Simulation summary

Calculations on an interfacial N dangling bond backed by two Ga and one Al, with H added, in Si3N4 on the polar faces of Al0.25Ga0.75N (1.1 Å into the Al0.25Ga0.75N from its (000-1) nitrogen-face interface with Si3N4 (interface 2)) with HISS (remark: one site in one model; a lower structure may be missing; not checked against measurements) yield a detachment energy of hydrogen as a free atom, with the charge state staying at 0 of 4.89 eV, an E_b vs. free H atom (E_F = E_V of Al0.25Ga0.75N, positive when bound) of 4.89 eV, a H binding energy E_b (free-atom reference, positive if bound, E_F at Al0.25Ga0.75N midgap) of 4.64 eV and a binding energy with respect to free atomic hydrogen for a Fermi level at the Al0.25Ga0.75N conduction-band edge (positive means favourable) of 2.34 eV. With HISS, we obtain for O vacancy with added H near the amorphous HfO2/amorphous Al2O3 interface (0.1 Å into the a-Al2O3 from interface 1) (remark: one site in one model; a lower structure may be missing; the passivant doesn't stay bonded at the defect; its depth differs with its charge; not checked against measurements) an energy gain on capture of a free H atom (positive if bound), Fermi level at the a-HfO2 valence band maximum of 6.19 eV and a H binding energy with E_F at midgap of a-HfO2 (free-atom reference, positive = bound) of 3.01 eV. Calculations on an O vacancy complexed with added hydrogen near the interface of a HfO2 film with its Si(001) substrate (6.5 Å inside the amorphous HfO2 layer from interface 1, the top (001) Si face) with r2SCAN meta-GGA (remark: one site in one model; a lower structure may be missing; not checked against measurements) yield an E_b vs. free H atom (E_F = E_V of Si, positive if bound) of 3.15 eV and a binding energy E_b with respect to a free H atom (E_F at Si mid-gap, E_b > 0 if bound) of 3.53 eV. With r2SCAN meta-GGA, we obtain for substitutional B on the Si site with added H near the Si4O5N2/Si(001) interface (z = 7.7 Å into Si, with z = 0 at interface 1) (remark: one site in one model; not checked against measurements) a detachment energy of hydrogen as a free atom, with the charge state staying at -1 of 1.20 eV, an E_b vs. free H atom (E_F = E_V of Si, positive if bound) of 2.22 eV, a binding energy E_b with respect to a free H atom (E_F at Si mid-gap, E_b > 0 if bound) of 1.84 eV and an E_b vs. free H atom (E_F = E_C of Si, positive if bound) of 1.46 eV.